Crystal; Space group; Case; expt.; Theory; Result
GeRu3Si2Zr3; P-62m; P-62m site ordering, fraction of unlike pairs = 50%; -; r2SCAN; "unit cell dimension a 6.664 Å; length of lattice vector c 3.781 Å; mass per unit volume 8.059 g/cm3; average nearest-neighbor distance 2.600 Å"
BCo; I41/amd; +1% (001) biaxial strain; -; LDA; density of states N(E) averaged over approximately EF ± 0.2 eV 0.735 states/eV per atom
anatase TiO2; I41/amd; -2% biaxial strain in the (001) plane; unstrained TiO2 (anatase, I41/amd): band gap 3.2 eV (bulk); PBE0; calculated Eg 4.69 eV
CdMgS2Se2Zn2; Cm; -; -; r2SCAN; bulk modulus 61 GPa
In2Se; C2/m; +1.2% (100) biaxial strain; -; PBEsol; "maximum distance from Se to its first-shell neighbors 2.917 Å; strain along the (100) plane normal -1.451 %"
BrCuSSr; P4/nmm; -; -; r2SCAN; volume 23.4 A^3/atom
Al2CoFeIr2Zr2; P-4m2; -; -; HSE06; magnetic moment per atom 0.12 μB/atom
Fe17La2; R-3m; -; -; LDA; "density of states N(E) averaged over approximately EF ± 0.4 eV 1.666 states/eV per atom; spin polarization around the Fermi energy 3.15 %; largest on-site spin moment 1.990 μB"